DFT results

r²SCAN+rVV10 predicts that WSiO4 in I4_1md (remark: doubtful: it includes the strain energy of another functional's geometry) has an alloy formation enthalpy from the P42/mnm parent compounds SiO2 and WO2 of 177.9 meV atom⁻¹.
r²SCAN+rVV10 gives WSi3O8 in Immm (remark: doubtful: it includes the strain energy of another functional's geometry) an alloy formation enthalpy from the P42/mnm parent compounds SiO2 and WO2 of 200.4 meV atom⁻¹.